DFT results

Task: estimate the a fit to the RPA's screening (on r2SCAN's bands) result for chalcopyrite silver aluminum ditelluride.
Answer: inverse screening length 1.16 Å⁻¹

Q: What does a search for hops corrected in HSE06 (with a learned potential, which alone relaxed some or all structures) give for lanthanum gallium garnet (La3Ga5O12) (Ia-3d)?
A: The 3D migration barrier of interstitial H (HSE06) is 0.349 eV.

Q: What does r2SCAN+rVV10, against HSE06's band edges give for C on As's site in NdAsO4 (I41/amd) (remark: 4f levels left out)?
A: The depth of the deepest energy level introduced by carbon is 2.76 eV and the carbon acceptor depth relative to the valence band edge is 2.76 eV.

Q: What does r²SCAN give for CaYO4B (Pnma)?
A: The enthalpy of formation is -3.4 eV atom⁻¹.

Task: estimate the r2SCAN+rVV10 result for magnesium titanium nitride (MgTi4N5) (C2/m).
Answer: net magnetic moment μ 0.0 μ_B/atom

Task: estimate the PBEsol result for intermetallic Sc4Mg3Cu (104) (P4/mmm).
Answer: specific surface energy 1.2 J/m^2

Task: estimate the a hydrogen-like model (on r2SCAN+rVV10's band mass) result for Ag on Zn's site in ZnTe (P6422) (remark: a hydrogen-like estimate).
Answer: acceptor level position above Ev 0.02 eV and depth of the deepest CTL from the closest band edge 0.02 eV

Q: What does r2SCAN+rVV10 give for a (010)-oriented surface of mercury(II) metavanadate (HgV2O6) (Pbcn)?
A: The specific surface energy is 0.5 J/m^2.

Task: estimate the B3LYP result for magnesium copper zinc arsenide (Mg7CuZn16As16) (C2/m).
Answer: net magnetic moment μ 0.0 μ_B/atom

Q: What does r2SCAN+rVV10 give for lithium barium sulfide (Li2BaS2) (I4/mmm)?
A: The bulk modulus B is 49 GPa.

Task: estimate the r2SCAN with spin-orbit coupling result for ZnCuAgSiTe4 (I-4).
Answer: E_inv (r2SCAN, negative for inverted bands) 0.43 eV

Q: What does r²SCAN give for gallium osmium oxide (GaOsO4) (I41md)?
A: The density is 8.57 g/cm³, the formation energy ΔEcp relative to the most competing phases is 0 meV/atom and the cohesive energy is 5.18 eV atom⁻¹.

Q: What does HSE06+D3 give for Cd(OH)F (Pmn21)?
A: The average volume per atom is 11 Å³ per atom.

Q: What does r²SCAN give for AlCdSbS (Pca21)?
A: The bulk modulus B is 54 GPa.

Q: What does r²SCAN give for intermetallic Y4Fe3Al16 (P4/mmm)?
A: The shear modulus is 68 GPa and the Young's modulus is 162 GPa.

Task: estimate the r2SCAN+rVV10 result for intermetallic Ti3NiZn2 (P4/mmm).
Answer: average volume per atom 15 Å³ per atom

Q: What does r²SCAN give for AlIrO4 (P21/c)?
A: The enthalpy of formation is -1.9 eV atom⁻¹.

Task: estimate the r²SCAN result for silver tantalum tungsten oxide (AgTaWO6) (R3).
Answer: shear modulus 27 GPa and Young's modulus 75 GPa

Q: What does DD-r2SCANH with spin-orbit coupling give for magnesium indium sulfide (Mg3In2S6) (C2)?
A: The calculated bandgap is 2.5 eV.

Task: estimate the r2SCAN+rVV10 result for a (010)-oriented surface of niobium vanadium carbide (NbV5C3) (C2/m).
Answer: E_vac − EF 3.5 eV

Q: What does r2SCAN+rVV10 give for GaSrSiH (01-11) (P3m1) (remark: may be polar)?
A: The specific surface energy is 1.2 J/m^2.

Q: What does r²SCAN give for zirconium tin molybdenum oxide (Zr12Sn3MoO32) (I-43m)?
A: The shear modulus is 49 GPa and the Young's modulus is 138 GPa.

Q: What does r²SCAN give for lutetium manganese aluminum oxide (Lu17MnAl6O36) (P1)?
A: The average volume per atom is 12 Å³ per atom.

Q: What does r²SCAN give for Mn4Co5Zn (P4/mmm) (remark: the magnetic order is undecided)?
A: The largest site-resolved magnetic moment is 3.02 μ_B, the magnetization is 0.00 T, the abs(P(EF)) is 0.00 % and the min(E_non-FM) − EFM is -3 meV per magnetic atom.